DFT results

When a Rh atom occupying an In lattice site in bixbyite In$_{2}$O$_{3}$ in Ia-3, no. 206 (0 charge state, on the 6-fold coordinated In site (In–O = 2.18 Å)) is calculated with r2SCAN meta-GGA (remark: such values missed their lab check, which had only other elements), the average change in indium 3d binding energy from its perfect-crystal value for 6 atoms 3.3 Å from the defect center (initial-state approximation) is -0.04 eV and the average change in indium 3d binding energy from its perfect-crystal value for 3 atoms 3.8 Å from the defect center (initial-state approximation) is 0.03 eV.